{"formula": "Mn9K6Te4O24", "sg": "P-1", "xc": "r2SCAN+U", "remark": "the magnetic order is undecided", "largest atomic moment [μB]": 4.24, "magnetisation [T]": 0.09, "lead of parallel spins over the best other order [meV per magnetic atom]": -22}